Calculated properties

Within PBE, iron replacing nickel (Fe_{Ni}) in lutetium nickel borocarbide (LuNi2B2C) (I4/mmm, tetragonal) (doped with 25% iron) is found to have a unit-cell parameter a of 3.480 Å, a c-axis length of 10.50 Å, a mean dopant–neighbour distance over the 4 closest atoms of 2.005 Å and a per-atom volume change ΔV/V_0 of -0.170 %.
Within PBE+D3(BJ), PbSn3O4 (Pmm2, orthorhombic) is found to have a unit-cell parameter a of 3.893 Å, a unit-cell parameter b of 7.732 Å, a c-axis length of 4.833 Å, a D_calc of 7.160 g/cm³, a mean NN distance of 2.234 Å and a mean interlayer distance of 4.833 Å.
Within PBEsol, GeSi2 (P-3m1) (under +1% of biaxial strain in the (0001) plane ({111} on the underlying cubic axes)) is found to have a unit-cell parameter a of 3.934 Å and a c-axis length of 9.513 Å.
TaHgS2 (R-3m, rhombohedral) was studied in PBEsol, where its unit-cell parameter a equals 3.293 Å, its c-axis length equals 26.42 Å, its D_calc equals 8.947 g/cm³, its mean NN distance equals 2.667 Å and its shortest nearest-neighbor distance equals 2.459 Å.
Within PBEsol, InGaPAs (P3m1) is found to have a unit-cell parameter a of 4.056 Å and a c-axis length of 6.743 Å.
Tellurium replacing iodine (Te_{I}) in RbNaHI (P4mm, tetragonal) (doped with 25% tellurium) was studied in PBE, where its unit-cell parameter a equals 4.303 Å, its c-axis length equals 7.496 Å, its mean dopant–neighbour distance over the 4 closest atoms equals 3.204 Å and its per-atom volume change ΔV/V_0 equals -0.786 %.
Within PBEsol, bismuth replacing germanium (Bi_{Ge}) in ordered Si0.5Ge0.5 (P-6m2, hexagonal) ((0001)-oriented, in-plane biaxial strain of +0.8%, 1 of 18 sites doped) is found to have a unit-cell parameter a of 3.938 Å, a c-axis length of 6.478 Å, a mean dopant–neighbour distance over the 4 closest atoms of 2.669 Å and a per-atom volume change ΔV/V_0 of 0.829 %.
A sheet of BiSbSe3 (under +1.5% of biaxial strain in its plane) was studied in PBEsol, where its unit-cell parameter a equals 4.114 Å and its vertical height h between the lowest and highest atoms equals 6.800 Å.